According to vdW-DF3-opt1, a neutral Pt vacancy defect (VPt) in PtNiAgAl3 in P3m1, trigonal (24-atom simulation cell, with respect to the elemental phases) (remark: doubtful: it includes the strain energy of another functional's geometry) has a formation energy E_f of 1.24 eV.